Computed values

| crystal | symmetry | theory | E$_{g}$^dir − E$_{g}$ (DD-r2SCANH) [eV] |
|---|---|---|---|
| B4SeS3 | P-3m1 | DD-r²SCANH with spin-orbit coupling | 0.07 |
| Bi2 Li1 O6 Sb1 | C2/c, no. 15 | DD-r²SCANH with spin-orbit coupling | 0.00 |
| K1 O4 Re1 | I4$_{1}$/amd, no. 141 | DD-r²SCANH with spin-orbit coupling | 0.00 |
| α-BiB3O6 | C2 | DD-r²SCANH with spin-orbit coupling | 0.31 |
| Br2 Cl4 Pb1 Rb2 | I4/mmm, no. 139 | DD-r²SCANH with spin-orbit coupling | 0.00 |
| La2PCl3 | Pn-3m | DD-r²SCANH with spin-orbit coupling | 0.00 |
| B2 Ca1 H8 | C2, no. 5 | DD-r²SCANH | 0.57 |
| Au1 Lu3 O6 Rb2 | R$\bar{3}$m, no. 166 | DD-r²SCANH with spin-orbit coupling | 0.00 |
| Sr2CoH5 | P4/nmm | DD-r²SCANH with spin-orbit coupling | 0.00 |
| LiAlO2 | I-42d | DD-r²SCANH | 0.18 |
| CaGe2Cl4 | P-3m1 | DD-r²SCANH with spin-orbit coupling | 0.00 |
| Br4 Cl2 Li2 Zr1 | Cc, no. 9 | DD-r²SCANH with spin-orbit coupling | 0.00 |
| Au1 Ba1 C4 Li1 | C2, no. 5 | DD-r²SCANH with spin-orbit coupling | 0.07 |
| Cl1 Cu1 Te2 | P2$_{1}$/c, no. 14 | DD-r²SCANH with spin-orbit coupling | 0.29 |
| F6 K2 Sn1 | P$\bar{3}$m1, no. 164 | DD-r²SCANH with spin-orbit coupling | 0.02 |
| ordered K$_{1.5}$Li$_{0.5}$BeF$_{4}$ | P$\bar{3}$m1, no. 164 | DD-r²SCANH | 0.15 |
| F6 Rb1 Sb1 | Fm$\bar{3}$m, no. 225 | DD-r²SCANH with spin-orbit coupling | 0.00 |
| Cl1 Lu1 O1 | Pmmn, no. 59 | DD-r²SCANH with spin-orbit coupling | 0.00 |
| Ba2 Hf3 O8 | Cmmm, no. 65 | DD-r²SCANH with spin-orbit coupling | 0.20 |
| B3 La1 O6 | R3, no. 146 | DD-r²SCANH with spin-orbit coupling | 0.10 |
| As2 Cl2 O15 Rb6 | R$\bar{3}$m, no. 166 | DD-r²SCANH with spin-orbit coupling | 0.00 |
| tetragonal TlS | I4/mcm, no. 140 | DD-r²SCANH with spin-orbit coupling | 0.14 |
| Ba1 Hf1 O8 V2 | C2/m, no. 12 | DD-r²SCANH with spin-orbit coupling | 0.08 |
| S7 Te2 | C2, no. 5 | DD-r²SCANH with spin-orbit coupling | 0.35 |
| F3 O3 P1 Te1 | P2$_{1}$/c, no. 14 | DD-r²SCANH with spin-orbit coupling | 0.15 |
| As3 Rb2 | Fmmm, no. 69 | DD-r²SCANH with spin-orbit coupling | 0.00 |
| beta-HfNBr | R-3m | DD-r²SCANH with spin-orbit coupling | 0.73 |
| Lu2 Mo3 O12 | C2/c, no. 15 | DD-r²SCANH with spin-orbit coupling | 0.05 |
| Al1 F6 Tl1 | P4$_{1}$22, no. 91 | DD-r²SCANH with spin-orbit coupling | 0.00 |
| Al1 Cl3 I1 K1 | Pna2$_{1}$, no. 33 | DD-r²SCANH with spin-orbit coupling | 0.02 |
| RbAuF2 | I4/mcm | DD-r²SCANH with spin-orbit coupling | 0.88 |
| Ag1 I4 In1 | I$\bar{4}$, no. 82 | DD-r²SCANH with spin-orbit coupling | 0.00 |